Simulation summary

compound; system; method; remark; result
2-atom Sn cluster on Si(100)-(2×1):H with one H on each dimer atom; lowest-energy geometry found, no chemical reaction with the support; r2SCAN+rVV10; "this method missed its lab check; the intact adatom is only metastable; rests on an intact structure that is metastable against reacting with the surface; the flat form isn't level"; "binding energy per atom against isolated adatoms (positive if bound) 0.89 eV; energy to detach one atom as an isolated adatom 1.77 eV"
cluster of 4 W atoms on a WS2 monolayer; lowest-energy geometry found, no chemical reaction with the support; rev-vdW-DF2; "the same calculation in r2SCAN+rVV10 missed its lab check; the intact adatom is only metastable; rests on an intact structure that is metastable against reacting with the surface"; "binding energy per atom against isolated adatoms (positive if bound) 3.47 eV; energy to detach one atom as an isolated adatom 5.53 eV"
3-atom palladium cluster on the bare (110) surface of rutile TiO2; lowest-energy geometry found, no chemical reaction with the support; DFT-PBEsol; "the same calculation in r2SCAN+rVV10 missed its lab check; depends on the slab's thickness"; "binding energy per atom against isolated adatoms (positive if bound) 0.69 eV; energy to detach one atom as an isolated adatom 1.21 eV; energy per atom relative to the bulk metal 1.90 eV; binding energy per atom against free atoms (positive if bound) 2.55 eV"
3-atom Cu cluster on TiN(111) terminated by a complete F layer at the positions of the next N layer; lowest-energy geometry found, no chemical reaction with the support; DFT-PBEsol; "the same calculation in r2SCAN+rVV10 missed its lab check; the intact adatom is only metastable; a cluster changed between flat and heaped in this method; an idealized termination"; "binding energy per atom against isolated adatoms (positive if bound) 1.46 eV; energy to detach one atom as an isolated adatom 1.95 eV"
Nb_6 on clean Ta-terminated θ-TaN(0001); lowest-energy geometry found, no chemical reaction with the support; RPBE; "the same calculation in r2SCAN+rVV10 missed its lab check; a larger cell may hold a lower, longer shape"; "binding energy per atom against isolated adatoms (positive if bound) 0.52 eV; energy to detach one atom as an isolated adatom 0.61 eV; energy per atom relative to the bulk metal 0.27 eV; binding energy per atom against free atoms (positive if bound) 6.12 eV; energy to split into adsorbed clusters of 4 and 2 atoms 0.21 eV; energy to split into adsorbed clusters of 3 and 3 atoms 0.51 eV"
Zn 6-atom cluster on the bare (001) face of tetragonal W2N (β-Mo2N-type); lowest-energy geometry found, no chemical reaction with the support; r2SCAN+rVV10; "this method missed its lab check; the program warned about an electronic state; the slab's magnetism may be an artefact; the surface is metastable, as it has a lower form"; "binding energy per atom against isolated adatoms (positive if bound) 0.07 eV; energy to detach one atom as an isolated adatom -0.18 eV; energy per atom relative to the bulk metal -0.50 eV; binding energy per atom against free atoms (positive if bound) 2.18 eV; energy to split into adsorbed clusters of 4 and 2 atoms 0.67 eV; energy to split into adsorbed clusters of 3 and 3 atoms 0.72 eV"
Mo_5 cluster on the clean m-WO3(001) surface; lowest-energy geometry found, no chemical reaction with the support; rev-vdW-DF2; "the same calculation in r2SCAN+rVV10 missed its lab check; an atom lies within the surface; includes the cost of raising sunken adatoms to the surface; rests on an intact structure that is metastable against reacting with the surface"; binding energy per atom against isolated adatoms (positive if bound) -0.14 eV
supported bismuth cluster of 2 atoms on uncovered CoSi2(111) (Si-Co-Si trilayer-terminated); lowest-energy geometry found, no chemical reaction with the support; RPBE; the same calculation in r2SCAN+rVV10 missed its lab check; "binding energy per atom against isolated adatoms (positive if bound) -0.34 eV; energy to detach one atom as an isolated adatom -0.68 eV; binding energy per atom against free atoms (positive if bound) 2.78 eV"